Simulation summary

With OFR2, we obtain for ScIn$_2$AlN$_4$ (space group R-3m, rhombohedral) ((0001) plane strained biaxially by +2.4%) a volume of 11.6 Å³/atom.